DFT results

At the GGA-PBEsol level, interstitial Co in alpha-Al2O3 (R-3c) (charge +1, 2 unpaired electrons) shows a Co-O bond length (6 nearest O atoms) of 2.05 angstrom, a longitudinal force constant ΦL(Co–O) for the 6 O atoms nearest to Co of 6.6 eV/Å², a Co-Al bond length (2 nearest Al atoms) of 2.18 angstrom and a longitudinal force constant ΦL(Co–Al) for the 2 Al atoms nearest to Co of 9.8 eV/Å².